Calculations on ordered Lu2In0.5Ga0.5N3 [P2/m, no. 10] with PET-OMat-S (machine-learned potential) yield a shear modulus (Hill average) of 83.95 GPa, a Young's modulus (Hill average) of 216.7 GPa, a Poisson's ratio (Hill average) of 0.290, a longitudinal speed of sound in a polycrystal of 5.201 km/s, a transverse speed of sound in a polycrystal of 2.827 km/s and an elastic Debye temperature of 401.8 K.

With PBEsol, we obtain for Al3N2As [I-4m2, no. 119] (remark: doubtful) a resistivity from phonons at 300 K (in the basal plane) of 99.84 μΩ cm, a resistivity from phonons at 300 K (along c) of 362.1 μΩ cm, an electron-phonon coupling constant λ of 0.534 and an electrons' mean free path at 300 K of 5.777 nm.

With MACE-MPA-0 (machine-learned potential), we obtain for Hf2CrMn3 [R-3m] (-1.5% uniaxial strain along [1-100]) (remark: without LO-TO splitting) a top optical phonon of 341 cm-1.

With BEEF-vdW, we obtain for BiAlO2S [P4mm, no. 99] an energy of formation of -1.7 eV/atom.

Calculations on InAl5As3P3 [P3m1] with revM11 yield a computed band gap of 5.6 eV.

Calculations on CoNiGa2 [P4/mmm] with PBEsol yield a volume of 12 Å³/atom.

Calculations on Sr3BrCl5 [Amm2, no. 38] with LDA (remark: doubtful) yield a hole mass (harmonic mean over directions) of 2.107 m_e.

With r²SCAN, we obtain for Ca2Pd2CoNiP4 [C222, no. 21] a net moment of 0.2 μB/atom.

With PBEsol, we obtain for SrCd2O3 [Cmmm, no. 65] (same cell size and shape as SrCu2O3) (remark: without LO-TO splitting) a top optical phonon of 809 cm-1.

Calculations on Sr4Ti3O10 [I4/mmm] (-0.5% biaxial strain in the (001) plane) with r2SCAN+D3(BJ) yield a computed smallest direct gap of 2.637 eV.

With r2SCAN+D4, we obtain for SiO2 (silicon(IV) oxide) [P6_322, no. 182] (strained +1.12% in shear between [11-20] and [1-100]) (remark: doubtful: the cells may differ in a second way, such as a distortion that only some of them made, so their differences needn't come from the stated change) a mean electronic relative permittivity of 2.104. Experiment gives unstrained SiO2 (α-quartz, P3121) an electronic permittivity of 2.4.

With vdW-DF3-opt2, we obtain for Ba2AgO4 [I4/mmm, no. 139] a computed band gap of 0.0 eV.

Calculations on Au5InGe [P4/mmm, no. 123] with WC (remark: doubtful: it includes the strain energy of another functional's geometry) yield an energy of formation of 0.0 eV/atom.

Calculations on Cs2GaCl5 [I4mm, no. 107] with r2SCAN+D4 yield a mean electron mass of 0.69 m_e.

Calculations on GaAl2BN4 [I-42m, no. 121] (under 3 GPa) with LC-ωPBE yield a computed smallest direct gap of 9.510 eV.

With HSE06, we obtain for K2LaTlI6 [R3] a computed band gap of 4.0 eV.

With LDA, we obtain for BaMgPO4F [C2/c, no. 15] a mean electron mass of 0.45 m_e.

With PET-OMAD-S (machine-learned potential), we obtain for BaCuBi [P-6m2, no. 187] an elastic constant C44 of 19.32 GPa, a Poisson's ratio (Hill average) of 0.244, a longitudinal speed of sound in a polycrystal of 3.086 km/s, a transverse speed of sound in a polycrystal of 1.796 km/s and an elastic Debye temperature of 191.1 K.

Calculations on Cu2N2C2SO [Pm] with rVV10 yield an elastic Debye temperature of 177.3 K.

With rev-vdW-DF2, we obtain for cinnabar (mercury(II) sulfide) [P3_221, no. 154] ((0001) plane strained biaxially by +3%, remaining dimensions unchanged) a lowest optical phonon at the zone centre (negative if imaginary) of 36.47 cm⁻¹.

With r²SCAN, we obtain for CaLa2PtN [P4/mmm, no. 123] a density of states within about 0.2 eV of the Fermi level of 0.817 states/eV per atom.

Calculations on Rb2LiAlF6 [Fm-3m] with M08-HX yield a computed band gap of 12.8 eV.

Calculations on Ga7N3Sb4 [R3, no. 146] with PET-OMat-S (machine-learned potential) yield a bulk modulus of 70 GPa.

Calculations on Y2NbVO8 [I-4] with WC (remark: doubtful: it includes the strain energy of another functional's geometry) yield an energy of mixing from YNbO4 and YVO4 in the I41/a structure of 7.102 meV/atom.